surface reaction WF$_{6}$(ad) → WF$_{5}$(ad) + F(ad) on the Si termination of tetragonal WSi$_{2}$(112) in the presence of preadsorbed Si (14.5 atoms per nm²), slab area 1.24 × 10⁻¹⁴ cm² per cell / rev-vdW-DF2 (remark: the search may have missed a lower arrangement of the layer; the saddle is mainly another motion than the bond's breaking) / W-F bond length in the transition state (breaking bond) 2.23 angstrom / magnitude of the imaginary frequency at the transition state in the rigid-slab approximation 51 cm⁻¹ / net Bader charge of the adsorbate at the transition state -0.84 e / change in forward activation energy on including zero-point energy -0.01 eV